Calculated properties

| formula | space group | functional | real part of the dielectric function at 633 nm | ε2 at 633 nm |
|---|---|---|---|---|
| monoclinic La3SbPN | P21/m, monoclinic | r2SCAN+rVV10 | 9.3 | 7.9 |
| cubic TbHg | Pm-3m, cubic | r2SCAN | 2.1 | 16 |
| tetragonal SrPd2SbAs | P4/nmm, tetragonal | r2SCAN | -7.7 | 8.4 |
| tetragonal HfTiZn2 | P4/mmm, tetragonal | r2SCAN | -1.7 | 24 |
| monoclinic La3Pd4Ag2 | C2/m, monoclinic | r2SCAN | 0.50 | 14 |
| orthorhombic Mg3AuSn | Pmma, orthorhombic | r2SCAN | -13 | 30 |
| cubic Hf6Ni7Ga16 | Fm-3m, cubic | r2SCAN | 3.8 | 26 |
| trigonal Sn2Bi2Po5 | P-3m1, trigonal | r2SCAN+rVV10 | -32 | 43 |
| tetragonal CaRuBN | P4/nmm, tetragonal | r2SCAN | -0.78 | 7.6 |
| tetragonal Ti4GaSi | P4/mcc, tetragonal | r2SCAN | 1.3 | 22 |
| HfRh2Si2 | I4/mmm | r2SCAN | -2.3 | 18 |
| orthorhombic Cs3GaTe4 | Imm2, orthorhombic | r2SCAN+rVV10 | 3.4 | 0.84 |
| orthorhombic Zr2RhIrGe2 | Pmc21, orthorhombic | r2SCAN | 5.9 | 21 |
| monoclinic NiSbP | P21/c, monoclinic | r2SCAN | 9.8 | 34 |
| hexagonal HfTiNi4Al2 | P-6m2, hexagonal | r2SCAN | 9.5 | 21 |
| tetragonal RuPtAg | P4/nmm, tetragonal | r2SCAN | -24 | 35 |